{"compound": "MnAg7", "space_group": "Fm-3m", "system": "u: 2.8, j: 0.76, double counting: fixed, bands: r2scan, kelvin: 600", "method": "r2SCAN+DMFT at 600 K with U = 2.8 eV, J = 0.76 eV and a fixed double counting, paramagnetic, with an assumed rate for phonons", "ρ (paramagnetic, DMFT, T = 600 K) [μΩ-cm]": 40, "DMFT thermopower in the paramagnetic state at 600 K [μV K⁻¹]": 56}